formula & symmetry & method & highest phonon frequency ω_max [cm⁻¹] & highest long-wavelength LO phonon frequency ω_LO [cm⁻¹] & centroid of the phonon DOS [cm⁻¹] & Θ_D from the first moment of the phonon DOS [K] & largest gap in the vibrational density of states (VDOS) [cm⁻¹] & zero-point energy [meV per atom] \\
\hline
Ca3ZnGe5O14 & P321 & r2SCAN & 872 & 870 & 377 & 722 & 100 & 70.0 \\